First-principles data

Crystal  Symmetry  Theory  Real part of the dielectric function at 633 nm  Imaginary relative permittivity (2nk) at 633 nm
lanthanum phosphide  P63/mmc  r2SCAN+rVV10  10  6.0
Hf4CuP  P4/mcc  r²SCAN  -1.4  19
Sc4PdAl3  P4/mmm  r²SCAN  -3.6  25
BaIn3Ge2  C2/m  r²SCAN  1.5  30
CaRh2SiP  I4mm  r²SCAN  -0.91  18
Rh5Zn  P4/mmm  r²SCAN  -28  31
Y6In2O  Fm-3m  r²SCAN  -1.5  17
Ca2Pd3Ga5  Ibam  r²SCAN  -11  14
AgZn7Al12  R-3  r²SCAN  -50  19
PdCuZn  I4mm  r²SCAN  -9.4  11
La3Rh2In3  C2/m  r²SCAN  -1.7  20
Ba4Ni3C5  C2/m  r²SCAN  4.6  9.8
ZrTi2O  Cmmm  r²SCAN  -0.33  26
BaY4Al5  P4/mmm  r²SCAN  -2.3  27
Zr2CuAl  P4/mmm  r²SCAN  -6.0  20
Sc2RhGe  P21/m  r²SCAN  1.4  18
Y2RuRh  Fm-3m  r²SCAN  -4.2  8.8
Ru2TiGe  P4/mmm  r²SCAN  22  23
dimolybdenum nitride  Pmmn  r²SCAN  13  27
CrNi6Ga  P4/mmm  r²SCAN  -15  33
Zr3Ni4Si2  P-62m  r²SCAN  5.2  31
Zr3Ru2Pd  P4/mmm  r²SCAN  -1.1  19
LaAgZn2Al  Imm2  r²SCAN  -4.6  15
Nb4B3C2  Cmcm  r²SCAN  4.0  37